Calculated properties

PBEsol gives Al$_4$CuAg (space group P3m1) a lowest q = 0 optical phonon frequency ν$_{opt}$ (minus sign if imaginary) of 65.93 cm⁻¹, a phonon-limited in-plane resistivity ρ$_{ab}$ at room temperature of 5.386 μΩ cm, a phonon resistivity ρ$_{ph}$ parallel to c at room temperature of 5.273 μΩ cm, a λ$_e$-ph of 0.334 and an electron mean free path at room temperature of 18.09 nm.

SevenNet-l3i5+D3(BJ) (machine-learned potential) predicts that Cd$_2$Sn$_2$As$_2$BiSb (space group C2) (-1.2% [100] uniaxial strain) has a lowest q = 0 optical phonon frequency ν$_{opt}$ (minus sign if imaginary) of 28.32 cm⁻¹.

MACE-MPA-0 (machine-learned potential) gives InAl$_3$AsBi$_3$ (space group Amm2) a lowest q = 0 optical phonon frequency ν$_{opt}$ (minus sign if imaginary) of 37.03 cm⁻¹.

HSE06 predicts that Ni$_3$Ba (space group R-3m) (+1% [0001] uniaxial strain) has a lowest q = 0 optical phonon frequency ν$_{opt}$ (minus sign if imaginary) of -174.6 cm⁻¹.

PET-MAD-S 1.6 (machine-learned potential) predicts that Rh$_5$Ti (space group Cmmm) (+2% [001] uniaxial strain) has a lowest q = 0 optical phonon frequency ν$_{opt}$ (minus sign if imaginary) of 122.5 cm⁻¹.

HSE06 gives L12 Rh$_3$Nb ((110) biaxial strain, ε = -1.5%) a lowest q = 0 optical phonon frequency ν$_{opt}$ (minus sign if imaginary) of 145.5 cm⁻¹.

r2SCAN predicts that TaNbAsP (space group Pmm2) (-3% biaxial strain in the (001) plane, other dimensions held) has a lowest q = 0 optical phonon frequency ν$_{opt}$ (minus sign if imaginary) of 71.89 cm⁻¹.

rVV10 gives hafnium ditelluride (space group P6$_3$mc) ((0001) biaxial strain, ε = -1%) a lowest q = 0 optical phonon frequency ν$_{opt}$ (minus sign if imaginary) of 16.59 cm⁻¹.

r2SCAN predicts that Co$_5$Mg (space group P-62m) (remark: doubtful: it relaxed to a cell whose proportions differ from the given one's by over 8%) has a lowest q = 0 optical phonon frequency ν$_{opt}$ (minus sign if imaginary) of -228.9 cm⁻¹.

LDA gives AgZn2GaTe4 (space group I-42m) a lowest q = 0 optical phonon frequency ν$_{opt}$ (minus sign if imaginary) of 41.32 cm⁻¹.

r2SCAN gives TeO3 (space group R-3c) (-3% biaxial strain in the (11-20) plane) a lowest q = 0 optical phonon frequency ν$_{opt}$ (minus sign if imaginary) of 223.8 cm⁻¹, an average high-frequency dielectric constant of 4.409 and an isotropically averaged refractive index n(λ → ∞) of 2.100.

PBEsol predicts that Ga$_2$MgGeO$_6$ (space group R3) has a lowest q = 0 optical phonon frequency ν$_{opt}$ (minus sign if imaginary) of 167.5 cm⁻¹, an average high-frequency dielectric constant of 4.103, an isotropically averaged refractive index n(λ → ∞) of 2.026 and an optical birefringence (extraordinary minus ordinary) of -0.028.